With r²SCAN+U+rVV10, we obtain for Co2Te3O8 [C2/c] a total magnetic moment per atom of 0.0 μB per atom.

With r2SCAN, we obtain for MgZn4O5 [P3m1] a total magnetic moment per atom of 0.0 μB per atom.

Calculations on CoAl6 [Cmcm] with r2SCAN yield a total magnetic moment per atom of 0.0 μB per atom.

Calculations on Mg2HgSe3 [Cc] with r2SCAN yield a total magnetic moment per atom of 0.0 μB per atom.

With HSE06+D3, we obtain for GeSiO3 [R-3] a total magnetic moment per atom of 0.0 μB per atom.

With r²SCAN+rVV10, we obtain for parkerite-type Ni3Bi2Se2 a total magnetic moment per atom of 0.0 μB per atom.

With r2SCAN, we obtain for KSnAs [P6_3mc] a total magnetic moment per atom of 0.0 μB per atom.

With r2SCAN, we obtain for TaRhGe [Pnma] a total magnetic moment per atom of 0.0 μB per atom.

Calculations on Cr4GaAlC2 [P-6m2] with r2SCAN yield a total magnetic moment per atom of 0.0 μB per atom.

With r2SCAN, we obtain for Fe2CoB2 [P4/mbm] a total magnetic moment per atom of 1.2 μB per atom.

With r2SCAN, we obtain for Sc2HfO5 [Pnma] a total magnetic moment per atom of 0.0 μB per atom.

With r2SCAN, we obtain for CaLaMgTaO6 [P2_1] a total magnetic moment per atom of 0.0 μB per atom.